First-principles data

PBE0-D3(BJ) gives the gas-phase reaction IrCp(C2H4)(CO) → IrCp(C2H4) + CO an Ir-C bond length to the leaving ligand in the reactant of 1.817 Å, a total WMBO to the leaving ligand of 1.22, a relaxed force constant of the dissociating bond of 467 N/m, a Bader charge of the leaving ligand in the reactant of -0.21 e and an electronic dissociation energy to frozen fragments of 347 kJ mol⁻¹.
PBE0-D3(BJ) gives the gas-phase reaction IrCp(CO)(NMe3) → IrCp(NMe3) + CO an Ir-C bond length to the leaving ligand in the reactant of 1.802 Å, a total WMBO to the leaving ligand of 1.37, a relaxed force constant of the dissociating bond of 501 N/m, a Bader charge of the leaving ligand in the reactant of -0.34 e and an electronic dissociation energy to frozen fragments of 336 kJ mol⁻¹.